{"formula": "surface-hydroxylated anatase TiO2(001) (4.7 OH_t/nm²)", "case": "surface Ti atom (bonded to 5 O, and to N of the adsorbate; 1.5 Å below the adsorbate-free surface's top heavy atom; one of 2 alike) beside intact adsorbed Hf(NMe2)4, coverage 0.78 per nm²", "xc": "r2SCAN on r2SCAN+rVV10 geometries", "remark": "the real surface's full reconstruction is left out; at best metastable, as a reacted form is lower", "Bader charge of Ti (ground state) [e]": 2.29, "range of the initial-state Ti 2p3/2 shifts over the like atoms (highest less lowest) [eV]": 0.19}
{"formula": "OH/H-terminated GaAs(110) (one OH on each top-layer Ga, one H on each top-layer As)", "case": "Ti atom (in Cl3Ti; bonded to 3 Cl, and to O of the surface) of the adsorbed product of the step O-H* + TiCl4 → O-TiCl3* + HCl, coverage 0.74 per nm²", "xc": "r2SCAN on r2SCAN+rVV10 geometries", "remark": "the surface is metastable, as it has a lower form; the product may have lower forms; less sure, as electrons probably drifted into a level that the hole pulls down", "Bader charge of Ti (with the core hole, counting its charge) [e]": 1.80, "adsorbate's gain of Bader electrons with the core hole (which overstates the charge transfer)": 0.70}
{"formula": "clean monoclinic ZrO2(-111) slab", "case": "Ti atom (in Cl3Ti; bonded to 3 Cl, and to 2 O of the surface) of the adsorbed product of the step TiCl3* → TiCl2* + Cl* (earlier: TiCl4 dissociates at its bond to Cl), coverage 0.75 per nm²", "xc": "r2SCAN on r2SCAN+rVV10 geometries", "remark": "the product may have lower forms", "Bader charge of Ti (ground state) [e]": 2.11}
{"formula": "clean (001) face of TiSi2 in the C54 structure", "case": "surface Ti atom (bonded to H and 8 Si, and to Si of the adsorbate; 0.1 Å above the adsorbate-free surface's top heavy atom) beside intact adsorbed SiH3(NiPr2), coverage 0.64 per nm²", "xc": "r2SCAN on r2SCAN+rVV10 geometries", "remark": "the thin slab distorts; the surface is metastable, as it has a lower form; a bond of the surface opens", "Bader charge of Ti (ground state) [e]": 1.30, "Bader charge of Ti (with the core hole, counting its charge) [e]": 0.90}